DFT results

compound & space group & theory & remark & mean electron mass [m_e] \\
\hline
LiNb3O8 & C2/c & PBEsol & - & 1.40 \\
Ga2Al2BN5 & R3m & PBEsol & - & 0.43 \\
monoclinic GaAl2N2P & Cm, monoclinic & r2SCAN & - & 0.32 \\
cubic LaAlCl6 & Fm-3m, cubic & r2SCAN & doubtful & 5.89 \\
tetragonal BaSrCa2P2O & I4mm, tetragonal & r2SCAN & - & 0.28 \\
InGaAlN3 & P63mc & PBEsol & - & 0.14 \\
monoclinic CdBi2Te2Se2 & C2, monoclinic & r2SCAN & - & 0.18 \\
Mg5SSe4 & Immm & WC & doubtful & 0.30 \\